Simulation summary

Within r²SCAN+rVV10, C₁₇H₁₉IrOS (P1̄) is found to have a ΔHf of -0.09 eV per atom.
Within r2SCAN meta-GGA, the barium hafnium sulfide BaHfS₃ (R3̄c) is found to have an E_hull of 7 meV per atom, an E_coh of 5.59 eV per atom, a mass density of 5.54 g/cc and a formation energy with SOC of -2.132 eV per atom.
Within r2SCAN meta-GGA, Y₄RhSn₈ intermetallic (Pmm2) is found to have an average Bader volume of Y of 17.4 Å3, an average Bader volume of Rh of 22.9 Å3 and an average Bader volume of Sn of 29.8 Å3.
Within r2SCAN meta-GGA, the tantalum copper nitride Ta₃Cu₃N (Fd3̄m) is found to have an average Bader volume of Ta of 14.5 Å3, an average Bader volume of Cu of 13.2 Å3 and an average Bader volume of N of 9.5 Å3.
the titanium cobalt gallium germanide Ti₂Co₄GaGe (R3̄m) was studied in r2SCAN meta-GGA, where its n(Ti 3d) per atom summed over filled states equals 3.0, its occupied Ti 3d band center relative to the Fermi level equals -2.54 eV, its n(Co 3d) per atom summed over filled states equals 7.9, its occupied Co 3d band center relative to the Fermi level equals -2.13 eV, its n(Ga 4s) per atom summed over filled states equals 1.2 and its occupied Ga 4s band center relative to the Fermi level equals -7.78 eV.
Within r²SCAN+rVV10, the cesium actinium cadmium telluride CsAcCdTe₃ (Cmcm) is found to have a ΔHf of -1.37 eV per atom.
MnPd₂Pt₅ intermetallic (I4/mmm) was studied in r2SCAN meta-GGA, where its real part of the dielectric function at 633 nm equals -17 and its optical dielectric constant (imaginary part, 633 nm) equals 28.
Cs₂SnPo₃ (C2/m) was studied in r²SCAN+rVV10, where its Sn–Po nearest-neighbor distance equals 2.79 Å and its Cs–Po nearest-neighbor distance equals 3.78 Å.
the barium platinum gallium germanide Ba₂Pt₄Ga₃Ge (P4̄m2) was studied in r2SCAN meta-GGA, where its plasma frequency equals 4.16 eV, its root-mean-square Fermi velocity equals 5.09 ×10⁵ m/s, its ρλ equals 15.9 ×10⁻¹⁶ Ω m², its minimum plasma energy ħω_p equals 2.05 eV, its max. plasma freq. equals 4.88 eV and its product of bulk resistivity and mean free path (ρ0λ) along the optimal axis equals 11.7 ×10⁻¹⁶ Ω m².
Within r2SCAN meta-GGA, Sr3Ag2 (R-3) is found to have a fraction of daylight transmitted by a 10-nm-thick film of 52 %, a spectral width of the hyperbolic regime of 0.00 eV and an avg. Im ε_inter for λ from 800 to 2500 nm of 32.
Ca₃PtAg₂ intermetallic (Cmmm) was studied in r2SCAN meta-GGA, where its real part of the dielectric function at 633 nm equals -11 and its optical dielectric constant (imaginary part, 633 nm) equals 9.6.
Within r2SCAN meta-GGA, Fe₄NiPt₄ intermetallic (I4/mmm) is found to have a ρλ figure of merit along the worst transport axis of 12.5 ×10⁻¹⁶ Ω m² and a spin polarisation of the current of 79 %.